Computed values

compound  system  functional  remark  minimum bond distance r_min(Zn–O) [Å]  longest Zn-O bond distance [Å]  bond length between surface Zn and adsorbate O [Å]
hydroxylated wurtzite ZnO(0001), with 5.6 bridging OH per nm²  surface Zn atom (bonded to 3 O, and to O of the adsorbate; 1.4 Å below the adsorbate-free surface's top heavy atom) beside intact adsorbed iPrOH, coverage 0.92 per nm²  r²SCAN+rVV10  the slab has an unscreened polarization field; at best metastable, as a reacted form is lower; a bond of the surface opens  1.93  1.98  2.02